When OsSi(110) with an Al(110) overlayer is calculated with r2SCAN+rVV10, the shortest distance across is 2.50 Å and the interface dipole is -1.29 eV. We ran r2SCAN+rVV10 on tetragonal GeO₂(100) with a Ti₈C₅(011̄2) overlayer and found that its shortest distance across is 1.98 Å and its interface dipole is -2.13 eV. We ran r2SCAN+rVV10 on monolayer MgBr₂ stacked on monolayer MgPSe₃ and found that its binding energy is 10.2 meV/Å², its spacing is 3.59 Å and its interface dipole is -0.0525 eV. We ran r2SCAN+rVV10 on PtO₂(100) with a TiO₂(110) [P4₂/mnm] overlayer, lattice match 2 and found that its work of separation is 1.36 J/m², its shortest distance across is 1.94 Å and its interface dipole is -0.872 eV. We ran r2SCAN+rVV10 on BiOF(001) with a Cu₂ZnSnSe₄(001) overlayer and found that its work of separation is 0.674 J/m², its shortest distance across is 2.07 Å and its interface dipole is 0.768 eV. We ran r2SCAN+rVV10 with HSE06 band edges on a Ga(010)/ZrO₂(100) (polar orthorhombic hafnia structure) stack and found that its electron barrier is 1.16 eV. When a film of ScSi on Si(111) is calculated with r2SCAN with HSE06 band edges (remark: this method failed a lab check: a barrier's change on adding atoms), the electron barrier is 0.400 eV and the hole barrier is 0.719 eV. When the AlGaAs₂(100) [zincblende (110)]/BiOBr(001) heterojunction, lattice match 2 is calculated with r2SCAN+rVV10 with HSE06 band edges, the valence offset (film less substrate) is 2.73 eV and the conduction offset (film less substrate) is 1.68 eV. We ran r2SCAN+rVV10 on BaNb₇O₉(001) with a Nb(100) overlayer and found that its work of separation is 2.33 J/m², its shortest distance across is 2.19 Å and its contact potential is 0.588 eV. We ran r2SCAN on TcTa in #221 and found that its formation energy is -0.58 eV per atom. When Sr₃SiO₅(101) with a Cs₂PtCl₆(111) overlayer is calculated with r2SCAN+rVV10, the work of separation is 0.622 J/m², the shortest distance across is 2.67 Å and the interface dipole is 0.0150 eV. We ran HSE06 with r2SCAN's spin-orbit shift on monolayer MoTeSe stacked on monolayer WSSe and found that its calculated lower sheet's gap is 1.90 eV and its calculated upper sheet's gap is 1.59 eV. We ran r2SCAN+rVV10 on P4/nmm LaOF(001) on Pn-3m Cu2O(110), fit 2 and found that its shortest distance across is 1.83 Å. When CuScO₂(112̄0) with a BaO(100) overlayer is calculated with r2SCAN+rVV10, the work of separation is 1.52 J/m², the shortest distance across is 2.05 Å and the interface dipole is -1.58 eV. We ran r2SCAN+rVV10 with HSE06 band edges on the Cs₂S(100)/Ca₃Ti₂O₇(100) heterojunction and found that its valence offset (film less substrate) is 0.989 eV and its conduction offset (film less substrate) is 0.174 eV. We ran r2SCAN+rVV10 on KDyS₂(101̄4) with a BeO(101̄0) overlayer and found that its work of separation is 1.16 J/m², its shortest distance across is 2.28 Å and its interface dipole is 0.822 eV. We ran r2SCAN+rVV10 with HSE06 band edges on the trigonal GeO₂(101̄0)/Sr₃P₄(010) heterojunction and found that its valence offset (film less substrate) is -2.78 eV and its conduction offset (film less substrate) is 1.15 eV. We ran HSE06+SOC on the AlAs₁₋ₓPₓ (x = 0.8125)/AlP interface on a (110) AlAs₀.₁₈₇₅P₀.₈₁₂₅ substrate and found that its electron barrier from the first layer into the second is -0.0417 eV, its hole barrier from the first layer into the second is 0.108 eV, its calculated first layer's gap is 2.15 eV and its calculated second layer's gap is 2.22 eV. When the Mg₂NF(101)/LiO(0001) heterojunction is calculated with r2SCAN+rVV10 with HSE06 band edges, the valence offset (film less substrate) is 0.312 eV and the conduction offset (film less substrate) is -0.377 eV. We ran r2SCAN with HSE06 band edges on Al on AlP(001) (remark: this method failed a lab check: a barrier's change between two contacts on one III–V crystal; this method failed a lab check: a barrier's change between two nitrides or other such compounds on Si or Ge) and found that its electron barrier is 0.704 eV and its hole barrier is 1.55 eV. We ran HSE06+SOC on In0.375Ga0.625As/InP on In0.375Ga0.625As(001) and found that its electron barrier from the first layer into the second is 0.258 eV, its hole barrier from the first layer into the second is 0.403 eV, its calculated first layer's gap is 0.743 eV and its calculated second layer's gap is 1.40 eV. We ran HSE06+SOC on the Si/Si₁₋ₓGeₓ (x = 0.25) interface on a (110) Si₀.₇₅Ge₀.₂₅ substrate and found that its electron barrier from the first layer into the second is 0.134 eV, its hole barrier from the first layer into the second is -0.152 eV, its calculated first layer's gap is 1.05 eV and its calculated second layer's gap is 1.04 eV. As measured, the interface of Si with Si0.75Ge0.25 has a conduction band offset of 20 meV (Si0.75Ge0.25's edge is the higher, film, SiGe compressively strained on unstrained Si, type II, heavily doped, uncertainty at least 60 meV, X-ray photoelectron spectroscopy) and a valence band offset of 180 meV, or 0.18 eV (Si0.75Ge0.25's edge is the higher, film, strained, on unstrained Si (y = 0), error 60 meV, in situ x-ray photoemission). We ran r2SCAN+rVV10 on Lu₂Si₂O₇(110) with a CaPdF₆(101̄1) overlayer and found that its work of separation is 1.01 J/m², its shortest distance across is 2.24 Å and its interface dipole is -0.727 eV. We ran r2SCAN+rVV10 on Sb(0001)/monolayer phosphorene and found that its unrelaxed work of separation is 0.310 J/m², its spacing is 3.36 Å, its work function of the contact is 4.31 eV and its change of vacuum level on adding the sheet is 0.220 eV. We ran HSE06+SOC on the HgₓCd₁₋ₓSe (x = 0.5625)/HgₓCd₁₋ₓS (x = 0.5625) interface on a (001) CdS₀.₃₇₅Se₀.₆₂₅ substrate and found that its electron barrier from the first layer into the second is 0.197 eV, its hole barrier from the first layer into the second is 0.378 eV, its calculated first layer's gap is 0.370 eV and its calculated second layer's gap is 0.945 eV. We ran HSE06+SOC on the InP/AlAs₁₋ₓSbₓ (x = 0.3125) interface on a (001) InP substrate and found that its electron barrier from the first layer into the second is 0.499 eV, its hole barrier from the first layer into the second is -0.361 eV, its calculated first layer's gap is 1.38 eV and its calculated second layer's gap is 1.52 eV. When Nb₂AlC(0001) on a CaNb₂O₆(010) substrate is calculated with r2SCAN+rVV10 with HSE06 band edges (remark: this method failed a lab check: a barrier's change between two metals on one substrate), the electron barrier is 0.925 eV and the hole barrier is 4.36 eV. When P4/mmm TiAlN2(001) [rock salt (100)] on Cmce P(010) is calculated with r2SCAN+rVV10, the shortest distance across is 2.64 Å and the interface dipole is -2.71 eV. We ran a dielectric-dependent hybrid+SOC on the AgTaO₃/Ba₀.₅Pb₀.₅Ti₀.₂₅Ge₀.₇₅O₃ interface on a (001) PbTiO₃ substrate (remark: this method failed a lab check: barrier for electrons) and found that its electron barrier from the first layer into the second is -0.364 eV. We ran r2SCAN+rVV10 on 1T-TaS₂/monolayer HfS₂ and found that its unrelaxed work of separation is 0.259 J/m², its spacing is 3.25 Å, its work function of the contact is 5.20 eV and its change of vacuum level on adding the sheet is 0.0792 eV. When the RbO(011)/SiC₂N₄(111) heterojunction is calculated with r2SCAN+rVV10 with HSE06 band edges, the valence offset (film less substrate) is 1.75 eV and the conduction offset (film less substrate) is -0.319 eV. We ran r2SCAN+rVV10 with HSE06 band edges on the InGaAs₂(001) [zincblende (100)]/LaOBr(001) heterojunction and found that its valence offset (film less substrate) is 2.87 eV and its conduction offset (film less substrate) is -1.60 eV.